Computed values

| formula | symmetry | case | functional | remark | result | experiment |
|---|---|---|---|---|---|---|
| Cl4CsMgRb | I4mm | - | HSE06+BSE | - | binding energy of the lowest zero-momentum exciton 0.860 eV; energy of the first bright exciton 5.545 eV; RI at 589 nm (incl. excitons) 1.763 | - |
| O8SiSn3 | P3 | - | HSE06+BSE | - | binding energy of the lowest zero-momentum exciton 1.312 eV; energy of the first bright exciton 3.159 eV; RI at 589 nm (incl. excitons) 1.714 | - |
| YVO4 | P4/nbm | - | HSE06+BSE | - | binding energy of the lowest zero-momentum exciton 1.188 eV | - |
| F6LuNaRb2 | I4/m | - | HSE06+BSE | doubtful | binding energy of the lowest zero-momentum exciton 3.507 eV; energy of the first bright exciton 5.526 eV; RI at 589 nm (incl. excitons) 1.491 | - |
| BaF6Ti | R-3m | uniaxial strain ∥ [11-20]: +2.4%, transverse dimensions constant | G0W0+BSE | - | binding energy of the lowest zero-momentum exciton 3.097 eV; energy of the first bright exciton 6.219 eV; RI at 589 nm (incl. excitons) 1.599 | - |
| CaO2 | Cmcm | +1.5% biaxial strain in the (001) plane | HSE06+BSE | - | binding energy of the lowest zero-momentum exciton 2.654 eV | - |
| CdN6 | C2 | - | HSE06+BSE | - | binding energy of the lowest zero-momentum exciton 1.224 eV; energy of the first bright exciton 2.935 eV | - |
| BaZrO3 | R-3c | - | HSE06+BSE | - | binding energy of the lowest zero-momentum exciton 0.442 eV; RI at 589 nm (incl. excitons) 2.241 | - |
| Ca2F6Hg | Immm | (001) biaxial strain, ε = -1.2% | HSE06+BSE | - | binding energy of the lowest zero-momentum exciton 1.691 eV; RI at 589 nm (incl. excitons) 1.657 | - |
| BN | Fmm2 | +2% (010) biaxial strain, out-of-plane dimension fixed | HSE06+BSE | - | binding energy of the lowest zero-momentum exciton 0.710 eV; energy of the first bright exciton 4.921 eV; RI at 589 nm (incl. excitons) 2.233 | unstrained BN (hexagonal, P63/mmc): exciton binding energy = 130 meV; unstrained BN (phase not stated): refractive index = 2.1 |
| BaMg2O3 | Immm | pressure: 8 GPa | HSE06+BSE | - | binding energy of the lowest zero-momentum exciton 0.606 eV; RI at 589 nm (incl. excitons) 2.012 | - |
| SrC2 | P42/mnm | - | HSE06+BSE | - | binding energy of the lowest zero-momentum exciton 0.649 eV; RI at 589 nm (incl. excitons) 1.935 | - |